Calculated properties

a-In–Ga–Zn–O with cation ratio In:Ga:Zn = 3:1:1, In atom (bonded to 5 O at 2.10 to 2.26 Å), quenched structure 8, no defects
functional: r2SCAN with semicore states
remark: such values missed their lab check, which had only other elements; a learned potential made the glass
indium-115 quadrupolar coupling C_Q: -188 MHz

CH3CH2I* decomposition to C2H5* + I* over Ir(111) in the presence of coadsorbed ethylcyclopentadienyl (EtCp) at 1.9 nm⁻², surface cell area 1.61 nm²
functional: r2SCAN+rVV10//rev-vdW-DF2
remark: not checked against measurements
ΔE of reaction with adsorbates at infinite separation: -1.45 eV

a-In–Ga–Zn–O with cation ratio In:Ga:Zn = 3:1:2, H atom (neighbours Zn at 1.64 Å (which has 3 O), Zn at 1.79 Å (4 O); nearest O at 2.77 and 2.79 Å) at interstitial H (charge -1; as H on metal; nearest metals Zn at 1.6 Å, Zn at 1.8 Å, Zn at 3.0 Å, Zn at 3.6 Å and Ga at 3.7 Å)
functional: r²SCAN
remark: such values missed their lab check, which had only other elements; a learned potential made the glass; usually not the lowest form at this charge; includes a lasting rearrangement of the glass
²H C_Q: 0.061 MHz
asymmetry parameter η of the electric field gradient tensor: 0.29

TiSi2 (Cmcm), Re dopant on a Si site, energetically preferred site among the inequivalent ones
functional: r²SCAN
QTAIM atomic charge q(Re): -0.84 e
local magnetic moment on Re: 0 Bohr magnetons
defect relaxation volume: 5.5 Å3
closest Re-Si contact: 2.50 Å
closest Re-Ti contact: 2.55 Å

cubic BAs, Sb dopant on a B site, μ_tot(q = +2) = 0 μB, μ_tot(q = +1) = 1 μB
functional: HSE06
(+1/+2) level relative to the valence band maximum: 1.02 eV
(+1/+2) level's depth below the conduction band minimum: 0.81 eV

amorphous Si3N4 with 4.3 NH2 and 4.3 NH per nm², reaction NH2* + H2S → SH* + NH3 (surface group's replacement), 1.16 nm² supercell
functional: RPBE//r2SCAN+rVV10
remark: not checked against measurements; a higher saddle may lie on the way; its edge-sharing tetrahedra may be unusually reactive; one patch of a glass that a learned potential made; the by-product is still bonded
reverse activation barrier Ea,r with respect to the adsorbed products: 0.15 eV

zircon (ZrSiO4), H interstitial, μ_tot(q = 0) = 1 μB, μ_tot(q = -1) = 0 μB, q = 0 in a metastable atomic configuration
functional: HISS + one-dimensional multiphonon theory with HSE06 coupling
remark: one charge is never the lowest (negative U); one vibration describes it poorly; other routes probably dominate; such values missed their lab check badly, and real capture can be far faster
direct nonradiative multiphonon hole capture cross section at T = 300 K, initial charge state -1: 2.4e-19 cm²

dissociation of adsorbed SiCl2F into adsorbed SiCl2 and F on the Si/Ti-terminated Ti5Si3(0001) surface
functional: rev-vdW-DF2
remark: this method missed its lab check; the program warned about an electronic state; the barrier may be too low, as DFT didn't follow the whole path
reaction barrier measured from the adsorbed reactant: 0.72 eV

Ru(0001) with a (2×2) O adlayer at quarter-monolayer coverage in hcp hollows, band of the Hf-N stretch of N bonded to two C and Hf (mixed with the rock of CH3 bonded to N; the higher in wavenumber of 2 such; one mode per cell) at the reacting site after the step Hf(NMe2)4 → Hf(NMe2)3* + NMe2*, cell area 1.0 nm²
functional: r2SCAN+rVV10
remark: such values missed their lab check in r2SCAN+rVV10; the product may have lower forms
harmonic frequency: 538 1/cm

TaAs (I41md), free-standing 1.17 nm thick (001) film, asymmetric slab of 8 atomic layers, ordered O adlayer (8.4 atoms/nm²) on the Ta-terminated top surface, 300 K, transport along the higher-conductivity in-plane <100> direction
functional: PBEsol on rescaled r2SCAN geometries
remark: not checked against measurements; for the clean film: a lower magnetic state may have been missed
ballistic conductance normalized to the clean-film value in the same crystallographic direction: 0.872

ZrB2 (P6/mmm), O interstitial, in equilibrium with O2 at 1 bar, compound phases excluded
functional: PBEsol on rescaled r2SCAN geometries
remark: not checked against measurements
log₁₀ ceq (dissolved O atoms per host atom, T = 100 °C): -23.8
log₁₀ ceq (dissolved O atoms per host atom, T = 400 °C): -15.3
log₁₀ ceq (dissolved O atoms per host atom, T = 800 °C): -11.3

bare Nb(110), ordered monolayer of the amine C12H27N (R-NH2 → RNH2*, R = dodecyl), 4.34 molecules per nm², 1 per cell
functional: optB88-vdW on rev-vdW-DF2 geometries
remark: this kind of calculation missed its lab check; such changes were mostly too negative; noisy by about 0.05 eV
work-function modification Δϕ due to the coating: -2.62 eV

W(110), with half a layer of O in threefold hollows (2×1), Ti atom (in C6H18N3Ti; bonded to 3 N, and to 2 O of the surface) of the adsorbed product of the step Ti(NMe2)4 → Ti(NMe2)3* + NMe2*, coverage 0.88 per nm²
functional: r2SCAN+rVV10
remark: the product may have lower forms
min. Ti-N bond distance: 1.92 Å
longest Ti–N bond: 2.09 Å
shortest Ti–O bond length to the surface: 1.98 Å
maximum bond length r_max(Ti–O_surf): 2.11 Å
z − z(top heavy atom of the adsorbate-free surface): 1.6 Å

GaAl7N8 (Cm), Ir dopant on an Al site, atomically ordered alloy, substitution at the 4b Wyckoff site, 4 neighbouring N atoms, average site–N distance 1.89 Å
functional: DD-RSH-CAM
zero-phonon energy for electron capture at a centre of charge +1: 3.38 eV
E_rel (e⁻ capture at q = +1): 0.75 eV
average phonon energy for electron capture in charge state +1: 88 meV
lower limit of the Huang-Rhys parameter for electron capture at q = +1: 8.5
configuration-coordinate crossing-point barrier for electron capture by the +1 charge state: 2.30 eV
luminescence peak if a centre of charge +1 captures an electron radiatively: 2.63 eV

amorphous phase of InGaZnO4 (270 K/ps quench), In atom (neighbours O at 2.09, 2.15, 2.17 and 2.19 Å; nearest metal Zn at 2.97 Å; 2.38 Å from the defect) at an O vacancy holding one H (charge 0; as H on metal; the missing O was bonded to 1 In, 1 Ga and 2 Zn; nearest metals Ga at 1.8 Å, Zn at 1.9 Å, Zn at 2.2 Å, In at 2.4 Å and Zn at 3.4 Å)
functional: HSE06 on r2SCAN geometries
remark: a learned potential made the glass; it may ionize in a larger cell; this form is never the stable one in HSE06
Ns↑ − Ns↓ in the atom's PAW sphere: 0.052 electrons
p contribution to the atom's net spin in its projector augmented-wave (PAW) sphere: 0.029 electrons
net spin of d character in the atom's projector augmented-wave sphere: 0.010 electrons

Hf(NMe2)4 adsorbed on fluorinated wurtzite ZnO(0001), with 5.6 bridging F per nm², adsorbed as the whole molecule, 0.92 per square nanometre
functional: rev-vdW-DF2//r2SCAN+rVV10
remark: not checked against measurements; the gap nearly closes, so it's sensitive to the cell and method; the slab has an unscreened polarization field; a bond of the surface opens
E_slab+ads − E_slab − E_ads,free: -3.28 eV

MoP (P-6m2), Ge migration by the vacancy mechanism, on P's site, paired with a vacancy of P, rich limits set by the pure elements or spontaneous vacancies, ignoring other compounds
functional: PBEsol on r2SCAN geometries
remark: the same calculation in r2SCAN missed its lab check; diffusion in real samples may be far faster
Q with thermal equilibrium vacancies (Mo-rich limit): 3.57 eV
Q with thermal equilibrium vacancies (P-rich limit): 5.09 eV

O3 on an initially clean, non-crystalline Al2O3 surface, adsorbed as the whole molecule, 0.90 per square nanometre
functional: ωB97M-V//r2SCAN+rVV10
remark: not checked against measurements; one small patch, and a learned potential made the glass
E_slab+ads − E_slab − E_ads,free: -0.79 eV

α-cristobalite SiO2(101) with 4.9 single silanols per nm², reaction O-Sn(NMe2)3* + N2H4 → O-Sn(NMe2)2(NHNH2)* + HNMe2 (co-reactant's ligand exchange; following O-H* + Sn(NMe2)4 → O-Sn(NMe2)3* + HNMe2; the grafted Sn is bonded to one O of the surface), 1.63 nm² cell
functional: r2SCAN+rVV10
Sn–N interatomic distance for the new bond in the product structure: 2.08 Å
H–O interatomic distance for the new bond in the product structure: 0.99 Å

(CH3)3CNH2(ads) → CH3C(CH2)(CH3)NH2(ads) + H(ads) on Mo(110) at a (CH3)3CN precoverage of 2.9 nm⁻², surface cell area 1.75 nm²
functional: r2SCAN+rVV10//rev-vdW-DF2
remark: the same calculation in rev-vdW-DF2 missed its lab check on clean surfaces' barriers
reaction barrier measured from the adsorbed reactant: 0.78 eV
transition-state energy relative to the gas-phase reactant: 0.23 eV

H-terminated Si(100)-(2×1) (one H per dimer atom), N atom (in NO; bonded to O, and to 2 Si of the surface) of reacted NO (inserted into a surface Si-Si bond), at a coverage of 0.85/nm²
functional: r2SCAN+rVV10
remark: other products may be lower
d(N–O): 1.31 Å
length of the N-Si bond to the substrate: 1.80 Å
z − z(top heavy atom of the adsorbate-free surface): 0.8 Å

a-In–Ga–Zn–O with cation ratio In:Ga:Zn = 1:4:1, O atom (bonded to 3 Ga at 1.84 to 2.00 Å), quenched structure 3, no defects
functional: LAK on r2SCAN geometries
remark: such values missed their lab check; a learned potential made the glass
NQCC C_Q for ¹⁷O: 4.98 MHz

tetragonal rutile SnO2, F dopant on an O site complexed with a Ga dopant on a Sn site, ground-state configuration in each charge state
functional: HSE06
remark: not checked against measurements
relaxation volume at charge +1, Fermi level at the top of the valence band: -2.4 Å3
relaxation volume for q = +1, EF at the CBM: 6.4 Å3

4H-SiC (P63mc), Be dopant on a C site, 4H, +1 charge state, spin-3/2, quasi-cubic (k) C site, C3v point symmetry
functional: HSE06
remark: this charge is never the stable one
summed spin population Σρ(Be): 0.98 electrons
summed spin population Σρ(C): 0.93 electrons
summed spin population Σρ(Si): 1.09 electrons